thermal ALD of Ru on Ru(0001) from Ru(cymene)(chd), then NH3, doses: 10 Pa for 2 s then 100 Pa for 10 s, with 5 s purges, chd: 1,3-cyclohexadiene, cymene: p-cymene / a mean-field microkinetic model on optB88-vdW//rev-vdW-DF2 (worse than guessing on published processes) (remark: this model missed its lab check; the model has no sink for the precursor's carbon, so any that stays limits growth; no growth of Ru, with solid C favoured; that may be false, as this functional puts deposition too far uphill) / net Ru growth per cycle (100 °C): 0.00 atoms/nm² / net Ru growth per cycle (200 °C): 0.00 atoms/nm² / net Ru growth per cycle (300 °C): 0.00 atoms/nm²